Simulation summary

free-standing ZrO2 slab (parent phase: antipolar orthorhombic Pbca, orientation: (010), cation layers: 6), indexed with a = 10.1 Å, b = 5.3 Å, c = 5.1 Å, 2 × (O → NH) per 51 Å² on each surface by one-shot HSE06 on r2SCAN+rVV10 orbitals and geometries (remark: not checked against measurements; the bare film is only metastable) → surface functionalization energy per O replaced by NH (from the bare film, reactant NH3, byproduct H2O, negative if downhill) 0.890 eV
T-phase (P42/nmc) Hf0.5Zr0.5O2 (101) film with 5 layers of metal ions and vacuum on both sides, 6 H2O adsorbed on each side of the slab per 45 Å² cell, Hf and Zr on alternating planes, indexed to a 3.6 × 3.6 × 5.2 Å bulk cell by LDA on r2SCAN+rVV10 geometries (remark: the same calculation in r2SCAN+rVV10 missed its lab check; the bare film is only metastable) → ΔE_ads per H2O vs. the bare slab (exothermic if negative) -1.362 eV
unsupported 6-cation-layer (010) slab cleaved from ferroelectric o-HfO2 (Pca21), polar axis ∥ c, 1 O_ads (peroxide)/26 Å² on each face by HSE06 on r2SCAN+rVV10 geometries (remark: not checked against measurements; the bare film is only metastable) → energy to add oxygen from O2 to the adsorbate-free film as peroxide, per added atom (negative if downhill) 0.224 eV, ionization energy shift with respect to the bare film (referenced to the bulk band edge, average of both faces) 0.00 eV